Computed values

## NbAlO4 [Imm2], (001)-plane biaxial strain: +3%, cell clamped out of plane
LDA results
remark: doubtful
hole mass (harmonic mean over directions): 1.711 m_e

## NiCd3Rb2F10 [P-1]
PBE+U results
magnetic moment: 0.1 μB per atom

## La2GeBr2, sheet, +2.4% biaxial strain in its plane
LDA (VWN) results
theoretical smallest direct gap: 0.608 eV

## Ruddlesden–Popper Sr3V2O7 [I4/mmm]
rSCAN results
density of states within about 0.4 eV of the Fermi level: 0.306 states/eV per atom

## Hf2BaSrO6 [Fm-3m]
PBEsol results
shear modulus (Hill average): 107.6 GPa
Young's modulus (Hill average): 268.1 GPa
elastic constant C11: 364.5 GPa
elastic constant C12: 81.45 GPa
elastic constant C44: 89.51 GPa

## Sb2S3, free-standing 2D crystal
PBE0@PBE results
theoretical band gap: 2.4 eV

## PbCd3Se4 [Amm2]
PBEsol+D3(BJ) results
remark: doubtful: it includes the strain energy of another functional's geometry
formation energy: -0.4 eV per atom

## Ga2Ni2TaSc [Pmc21]
PBEsol results
formation energy: -0.5 eV per atom

## TiSiC2 [P63mc], -1.5% biaxial strain parallel to (0001)
PBE results
electron effective mass: 0.35 electron masses

## Ga2Zn3O6 [R3m]
PBEsol results
formation energy: -1.7 eV per atom

## BaCaSn2O6 [Pmm2]
PBEsol results
theoretical band gap: 1.1 eV

## BaAl2 [P4/nmm]
PBEsol results
density of states within about 0.2 eV of the Fermi level: 0.287 states/eV per atom